Calculated properties

orthorhombic tantalum niobium silicide Ta2NbSi6 in #21, (001) face, 6.6 Å thick layer by DFT-PBEsol → density of electronic states g(E) within roughly 0.2 eV on either side of the Fermi level 0.847 states/eV per atom
Mo3S4Se2, Cl-on-S substitution (site 3 of 4) in a sheet, 1-in-12 replacement by DFT-PBE (remark: doubtful) → EA 3.92 eV
orthorhombic CuAgAs2S2 in #31, (100) face, 5.8 Å thick layer by DFT (LDA) (remark: doubtful: it includes the strain energy of another functional's geometry) → surface formation energy 0.48 J m⁻²
trigonal MoZrS3Te in #156, Ta-on-Zr substitution, 1-in-4 replacement by PW91 (remark: doubtful: it includes the strain energy of another functional's geometry) → substitution energy 1.01 eV
1T-titanium disulfide in #164, Ta-on-Ti substitution, 1-in-9 replacement by optB88-vdW (remark: doubtful) → density of electronic states g(E) within roughly 0.4 eV on either side of the Fermi level 0.259 states/eV per atom
trigonal intermetallic Ni2Ga3 in #164 by DFT-PBEsol (remark: doubtful: it includes the strain energy of another functional's geometry) → heat of formation -0.43 eV/atom
orthorhombic TiSi (titanium monosilicide) in #65, (100) face, 9.1 Å thick layer by WC → surface formation energy 1.85 J m⁻²
rhombohedral gallium aluminum oxide GaAlO3 in #161, (11-20) face, 7.3 Å thick layer by HSE06@PBE → VBM depth below vacuum 8.38 eV
TaNbP4 in Cm, (010) surface, 9.7 Å film by DFT-PBE (remark: doubtful: it includes the strain energy of another functional's geometry) → surface formation energy 1.94 J m⁻²
trigonal vanadium molybdenum nitride VMoN2 in #164, (10-10) face, 9.6 Å thick layer by r²SCAN+rVV10 (remark: doubtful: it includes the strain energy of another functional's geometry) → surface formation energy 2.61 J m⁻²
tetragonal ZnS (zinc sulfide) in #136 by DFT (r2SCAN) → heat of formation -0.93 eV/atom [measured: ZnS (phase not stated): formation enthalpy -206 kJ/mol, or -1.07 eV/atom (298 K)]
triclinic magnesium zinc cadmium oxide Mg2Zn5CdO8 in #1 by HSE06@PBE → calculated band-gap energy 2.76 eV
rhombohedral CuAlTe2 (copper aluminum ditelluride) in #166, (11-20) face, 7.9 Å thick layer by SevenNet-l3i5 (machine-learned potential) → surface formation energy 0.04 J m⁻²
mitrofanovite Pt3Te4 in R-3m, Br substituting for Te (site 2 of 2), 1 in 16 by PBE+D3(BJ) → density of electronic states g(E) within roughly 0.4 eV on either side of the Fermi level 0.373 states/eV per atom
orthorhombic HgZnCd4Mg2Te8 in #44, neutral vacancy on the Mg sublattice (site 1 of 2), cell size N_atoms = 32 by DFT-PBE → mean outward relaxation of the nearest neighbours around the defect -0.153 angstrom, max. displacement of host atoms 0.215 angstrom
YSc2N3 in P-3m1, neutral Sc vacancy (site 2 of 3), 36-atom cell by optB86b-vdW (remark: doubtful: the moment doesn't fit the electron count, so bands are partly filled on this k-mesh) → calculated maximum bandgap in the neighbourhood of the Fermi energy 0.491 eV, calculated gap between the highest occupied and lowest unoccupied levels 0.000 eV
orthorhombic intermetallic MnFe3 in #65 by MEAM (force field) → lowest ω_opt(Γ) (< 0 if imaginary) 88.50 cm⁻¹
trigonal SnGe4C in #156, (11-20) face, 7.7 Å thick layer by DFT-PBEsol → ⟨dNN⟩ 2.257 angstrom, height difference between the highest and lowest nuclei in the film 7.167 angstrom, shortest interatomic distance 1.888 angstrom
Ni2CuZn in Fm-3m, (110) surface, 6.1 Å film by DFT-PBEsol (remark: doubtful) → density of electronic states g(E) within roughly 0.2 eV on either side of the Fermi level 0.737 states/eV per atom
rhombohedral strontium scandium ruthenium oxide Sr2ScRuO6 in #148 by SevenNet-l3i5 (machine-learned potential) → cell volume per atom 13.1 Å3/atom
hcp Cd in P63/mmc, (10-11) surface, 7.1 Å film by DFT-PBE (remark: doubtful: the cells may differ in a second way, such as a distortion that only some of them made, so their differences needn't come from the stated change) → surface formation energy 0.38 J m⁻² [measured: Cd (phase not stated): mean surface energy 0.67 J/m² (573 K)]
hexagonal TaP (tantalum phosphide) in #187 by DFT-PBE → cell volume per atom 15.9 Å3/atom
rhombohedral GeSiO3 in #148 by DFT (LDA) → calculated minimum vertical band gap 3.638 eV
tetragonal tungsten trioxide in #130, Nb-on-W substitution, 1-in-8 replacement by AM05 → substitution energy 0.12 eV